First-principles data

[HSE06 ΔSCF on r2SCAN+rVV10 geometries] F/a-Al₂O₃ at 7.2 F atoms nm⁻², O atom (bonded to C, and to Al of the surface) of intact adsorbed CoCp(CO)2, coverage 0.90 per nm² (remark: its lab check passed, but had no case like this; one small patch, and a learned potential made the glass; the surface is metastable, as it has a lower form; a bond of the surface opens): O 1s binding energy (referenced to the vacuum level of the adsorbate-free surface, calibrated to one measured line) = 540.12 eV, ΔBE(O 1s) vs. the substrate peak = 2.40 eV